Calculated properties

hexagonal lanthanum fluorocarbonate [No. 189]
functional: r²SCAN
maximum longitudinal piezoelectric coefficient e33*: 0.80 C/m²
longitudinal d_max: 11.7 pC/N
maximum piezoelectric strain constant in shear: 23.3 pC/N
absolute value of the hydrostatic piezoelectric modulus dh: 0.0 pC/N
longitudinal piezoelectric g constant maximised over direction: 89.4 mV m/N
largest electromechanical coupling k_t²: 3.4 %

triclinic Sc5Cu5O13 [No. 1]
functional: PBEsol+U
maximum longitudinal piezoelectric coefficient e33*: 1.86 C/m²
longitudinal d_max: 10.6 pC/N
maximum piezoelectric strain constant in shear: 17.3 pC/N
absolute value of the hydrostatic piezoelectric modulus dh: 8.2 pC/N
longitudinal piezoelectric g constant maximised over direction: 35.0 mV m/N
largest electromechanical coupling k_t²: 5.1 %

zinc-blende gallium antimonide
functional: r2SCAN+rVV10 and r2SCAN
maximum longitudinal piezoelectric coefficient e33*: 0.26 C/m²
longitudinal d_max: 2.9 pC/N
maximum piezoelectric strain constant in shear: 5.1 pC/N
absolute value of the hydrostatic piezoelectric modulus dh: 0.0 pC/N
longitudinal piezoelectric g constant maximised over direction: 20.2 mV m/N
largest electromechanical coupling k_t²: 0.4 %

tetragonal SnGa4Sb2Se [No. 121]
functional: r2SCAN+rVV10 and r2SCAN
maximum longitudinal piezoelectric coefficient e33*: 0.41 C/m²
longitudinal d_max: 5.0 pC/N
maximum piezoelectric strain constant in shear: 9.3 pC/N
absolute value of the hydrostatic piezoelectric modulus dh: 0.0 pC/N
longitudinal piezoelectric g constant maximised over direction: 31.0 mV m/N
largest electromechanical coupling k_t²: 1.0 %

monoclinic In2MgTe2Se2 [No. 5]
functional: r2SCAN+rVV10 and r2SCAN
maximum longitudinal piezoelectric coefficient e33*: 0.24 C/m²
longitudinal d_max: 5.2 pC/N
maximum piezoelectric strain constant in shear: 9.3 pC/N
absolute value of the hydrostatic piezoelectric modulus dh: 0.6 pC/N
longitudinal piezoelectric g constant maximised over direction: 58.5 mV m/N
largest electromechanical coupling k_t²: 1.0 %

CoGa2Se4 [I-4]
functional: r2SCAN and PBEsol+U
maximum longitudinal piezoelectric coefficient e33*: 0.10 C/m²
longitudinal d_max: 1.5 pC/N
maximum piezoelectric strain constant in shear: 2.9 pC/N
absolute value of the hydrostatic piezoelectric modulus dh: 0.0 pC/N
longitudinal piezoelectric g constant maximised over direction: 15.3 mV m/N
largest electromechanical coupling k_t²: 0.1 %

orthorhombic MgSr2As2 [No. 36]
functional: r2SCAN+rVV10 and r2SCAN
maximum longitudinal piezoelectric coefficient e33*: 0.43 C/m²
longitudinal d_max: 12.3 pC/N
maximum piezoelectric strain constant in shear: 19.9 pC/N
absolute value of the hydrostatic piezoelectric modulus dh: 2.3 pC/N
longitudinal piezoelectric g constant maximised over direction: 94.4 mV m/N
largest electromechanical coupling k_t²: 2.5 %

cubic AgLi2Sb [No. 216]
functional: r²SCAN
maximum longitudinal piezoelectric coefficient e33*: 0.05 C/m²
longitudinal d_max: 0.5 pC/N
maximum piezoelectric strain constant in shear: 0.8 pC/N
absolute value of the hydrostatic piezoelectric modulus dh: 0.0 pC/N
longitudinal piezoelectric g constant maximised over direction: 1.9 mV m/N
largest electromechanical coupling k_t²: 0.0 %

monoclinic In5AuTe8 [No. 5]
functional: r2SCAN+rVV10 and r2SCAN
maximum longitudinal piezoelectric coefficient e33*: 0.20 C/m²
longitudinal d_max: 4.8 pC/N
maximum piezoelectric strain constant in shear: 8.9 pC/N
absolute value of the hydrostatic piezoelectric modulus dh: 0.3 pC/N
longitudinal piezoelectric g constant maximised over direction: 39.1 mV m/N
largest electromechanical coupling k_t²: 0.6 %

tetragonal GaCo2Ta2Sb [No. 122]
functional: r²SCAN
maximum longitudinal piezoelectric coefficient e33*: 0.83 C/m²
longitudinal d_max: 4.3 pC/N
maximum piezoelectric strain constant in shear: 7.4 pC/N
absolute value of the hydrostatic piezoelectric modulus dh: 0.0 pC/N
longitudinal piezoelectric g constant maximised over direction: 16.2 mV m/N
largest electromechanical coupling k_t²: 0.8 %

monoclinic Mo2TiSr3O9 [No. 5]
functional: r2SCAN+U and PBEsol+U
maximum longitudinal piezoelectric coefficient e33*: 0.73 C/m²
longitudinal d_max: 2.6 pC/N
maximum piezoelectric strain constant in shear: 4.5 pC/N
absolute value of the hydrostatic piezoelectric modulus dh: 2.0 pC/N
longitudinal piezoelectric g constant maximised over direction: 8.5 mV m/N
largest electromechanical coupling k_t²: 0.5 %

Li3CrF6 [Pna21]
functional: r2SCAN+U and HSE06
maximum longitudinal piezoelectric coefficient e33*: 0.17 C/m²
longitudinal d_max: 1.8 pC/N
maximum piezoelectric strain constant in shear: 3.9 pC/N
absolute value of the hydrostatic piezoelectric modulus dh: 1.0 pC/N
longitudinal piezoelectric g constant maximised over direction: 27.9 mV m/N
largest electromechanical coupling k_t²: 0.4 %

tetragonal Al2AuAgTe4 [No. 121]
functional: r2SCAN+rVV10 and r2SCAN
maximum longitudinal piezoelectric coefficient e33*: 0.11 C/m²
absolute value of the hydrostatic piezoelectric modulus dh: 0.0 pC/N
largest electromechanical coupling k_t²: 0.1 %
largest squared electromechanical coupling factor for thickness-shear vibration: 0.5 %
maximum effective transverse piezoelectric coefficient e31,f: 0.11 C/m²
maximum piezoelectric energy-harvesting figure of merit (FOM): 0.13 GPa

rhombohedral CsZn2BO3Cl2 [No. 155]
functional: r²SCAN
maximum longitudinal piezoelectric coefficient e33*: 0.12 C/m²
longitudinal d_max: 2.6 pC/N
maximum piezoelectric strain constant in shear: 5.9 pC/N
absolute value of the hydrostatic piezoelectric modulus dh: 0.0 pC/N
longitudinal piezoelectric g constant maximised over direction: 62.8 mV m/N
largest electromechanical coupling k_t²: 0.4 %

Au2SeS [Cm]
functional: r2SCAN+rVV10 and r2SCAN
maximum longitudinal piezoelectric coefficient e33*: 0.28 C/m²
longitudinal d_max: 12.7 pC/N
maximum piezoelectric strain constant in shear: 27.4 pC/N
absolute value of the hydrostatic piezoelectric modulus dh: 8.4 pC/N
longitudinal piezoelectric g constant maximised over direction: 121 mV m/N
largest electromechanical coupling k_t²: 2.2 %

orthorhombic Gd5La3O12 [No. 24]
functional: r2SCAN and HSE06
maximum longitudinal piezoelectric coefficient e33*: 0.02 C/m²
longitudinal d_max: 0.2 pC/N
maximum piezoelectric strain constant in shear: 0.4 pC/N
absolute value of the hydrostatic piezoelectric modulus dh: 0.0 pC/N
longitudinal piezoelectric g constant maximised over direction: 1.1 mV m/N
largest electromechanical coupling k_t²: 0.0 %

triclinic GaSeS [No. 1]
functional: r2SCAN+rVV10 and r2SCAN
maximum longitudinal piezoelectric coefficient e33*: 1.03 C/m²
longitudinal d_max: 22.3 pC/N
maximum piezoelectric strain constant in shear: 26.8 pC/N
absolute value of the hydrostatic piezoelectric modulus dh: 18.4 pC/N
longitudinal piezoelectric g constant maximised over direction: 195 mV m/N
largest electromechanical coupling k_t²: 13.9 %

NaGaCl4 [P212121]
functional: r2SCAN+rVV10 and r2SCAN
maximum longitudinal piezoelectric coefficient e33*: 0.06 C/m²
longitudinal d_max: 3.4 pC/N
maximum piezoelectric strain constant in shear: 15.1 pC/N
absolute value of the hydrostatic piezoelectric modulus dh: 0.0 pC/N
longitudinal piezoelectric g constant maximised over direction: 64.7 mV m/N
largest electromechanical coupling k_t²: 0.2 %

benitoite-type CaKP3O9
functional: r²SCAN
maximum longitudinal piezoelectric coefficient e33*: 0.09 C/m²
longitudinal d_max: 1.7 pC/N
maximum piezoelectric strain constant in shear: 3.5 pC/N
absolute value of the hydrostatic piezoelectric modulus dh: 0.0 pC/N
longitudinal piezoelectric g constant maximised over direction: 38.0 mV m/N
largest electromechanical coupling k_t²: 0.2 %

ScIn(AsO4)2 [I-4m2]
functional: r²SCAN
maximum longitudinal piezoelectric coefficient e33*: 0.18 C/m²
longitudinal d_max: 1.2 pC/N
maximum piezoelectric strain constant in shear: 3.5 pC/N
absolute value of the hydrostatic piezoelectric modulus dh: 0.0 pC/N
longitudinal piezoelectric g constant maximised over direction: 12.0 mV m/N
largest electromechanical coupling k_t²: 0.1 %

orthorhombic GaBiCaB2O7 [No. 35]
functional: r²SCAN
maximum longitudinal piezoelectric coefficient e33*: 0.59 C/m²
longitudinal d_max: 4.4 pC/N
maximum piezoelectric strain constant in shear: 12.8 pC/N
absolute value of the hydrostatic piezoelectric modulus dh: 0.2 pC/N
longitudinal piezoelectric g constant maximised over direction: 19.4 mV m/N
largest electromechanical coupling k_t²: 0.6 %

tetragonal BeZn4S5 [No. 119]
functional: r²SCAN
maximum longitudinal piezoelectric coefficient e33*: 0.08 C/m²
longitudinal d_max: 0.8 pC/N
maximum piezoelectric strain constant in shear: 1.6 pC/N
absolute value of the hydrostatic piezoelectric modulus dh: 0.0 pC/N
longitudinal piezoelectric g constant maximised over direction: 10.2 mV m/N
largest electromechanical coupling k_t²: 0.1 %

Ag3TiF7 [R3m]
functional: r²SCAN
maximum longitudinal piezoelectric coefficient e33*: 0.26 C/m²
longitudinal d_max: 7.3 pC/N
maximum piezoelectric strain constant in shear: 14.3 pC/N
absolute value of the hydrostatic piezoelectric modulus dh: 0.7 pC/N
longitudinal piezoelectric g constant maximised over direction: 79.8 mV m/N
largest electromechanical coupling k_t²: 0.8 %

monoclinic BiGdO3 [No. 8]
functional: r2SCAN and HSE06
maximum longitudinal piezoelectric coefficient e33*: 1.55 C/m²
longitudinal d_max: 23.0 pC/N
maximum piezoelectric strain constant in shear: 37.1 pC/N
absolute value of the hydrostatic piezoelectric modulus dh: 7.4 pC/N
longitudinal piezoelectric g constant maximised over direction: 125 mV m/N
largest electromechanical coupling k_t²: 12.4 %

Ba5Bi2O10 [Cc]
functional: r²SCAN
maximum longitudinal piezoelectric coefficient e33*: 0.53 C/m²
longitudinal d_max: 6.0 pC/N
absolute value of the hydrostatic piezoelectric modulus dh: 5.3 pC/N
longitudinal piezoelectric g constant maximised over direction: 29.4 mV m/N
largest electromechanical coupling k_t²: 1.2 %
largest squared electromechanical coupling factor for thickness-shear vibration: 0.9 %

SrLaAsTe [R3m]
functional: r2SCAN+rVV10 and r2SCAN
maximum longitudinal piezoelectric coefficient e33*: 0.19 C/m²
longitudinal d_max: 1.9 pC/N
maximum piezoelectric strain constant in shear: 3.8 pC/N
absolute value of the hydrostatic piezoelectric modulus dh: 0.2 pC/N
longitudinal piezoelectric g constant maximised over direction: 15.5 mV m/N
largest electromechanical coupling k_t²: 0.2 %

Bi3TiSbO9 [P21]
functional: r²SCAN
maximum longitudinal piezoelectric coefficient e33*: 4.47 C/m²
longitudinal d_max: 24.1 pC/N
maximum piezoelectric strain constant in shear: 23.2 pC/N
absolute value of the hydrostatic piezoelectric modulus dh: 41.8 pC/N
longitudinal piezoelectric g constant maximised over direction: 38.4 mV m/N
largest electromechanical coupling k_t²: 20.4 %

monoclinic Al5CuSe8 [No. 5]
functional: r²SCAN
maximum longitudinal piezoelectric coefficient e33*: 0.09 C/m²
longitudinal d_max: 1.2 pC/N
maximum piezoelectric strain constant in shear: 2.2 pC/N
absolute value of the hydrostatic piezoelectric modulus dh: 0.2 pC/N
longitudinal piezoelectric g constant maximised over direction: 15.6 mV m/N
largest electromechanical coupling k_t²: 0.1 %

monoclinic lithium beryllium silicate [No. 7]
functional: r²SCAN
maximum longitudinal piezoelectric coefficient e33*: 0.75 C/m²
longitudinal d_max: 4.3 pC/N
maximum piezoelectric strain constant in shear: 6.5 pC/N
absolute value of the hydrostatic piezoelectric modulus dh: 0.1 pC/N
longitudinal piezoelectric g constant maximised over direction: 67.1 mV m/N
largest electromechanical coupling k_t²: 4.0 %

monoclinic ZnK2P4O12 [No. 9]
functional: r²SCAN
maximum longitudinal piezoelectric coefficient e33*: 0.27 C/m²
longitudinal d_max: 4.6 pC/N
maximum piezoelectric strain constant in shear: 6.5 pC/N
absolute value of the hydrostatic piezoelectric modulus dh: 2.6 pC/N
longitudinal piezoelectric g constant maximised over direction: 64.6 mV m/N
largest electromechanical coupling k_t²: 1.3 %

triclinic NSe2 [No. 1]
functional: r2SCAN+rVV10 and r2SCAN
maximum longitudinal piezoelectric coefficient e33*: 0.10 C/m²
largest electromechanical coupling k_t²: 0.8 %
maximum effective transverse piezoelectric coefficient e31,f: 0.06 C/m²
maximum piezoelectric energy-harvesting figure of merit (FOM): 0.09 GPa

rhombohedral Zn2CaTeO6 [No. 146]
functional: r²SCAN
maximum longitudinal piezoelectric coefficient e33*: 1.44 C/m²
longitudinal d_max: 10.5 pC/N
maximum piezoelectric strain constant in shear: 18.0 pC/N
absolute value of the hydrostatic piezoelectric modulus dh: 10.1 pC/N
longitudinal piezoelectric g constant maximised over direction: 80.3 mV m/N
largest electromechanical coupling k_t²: 7.2 %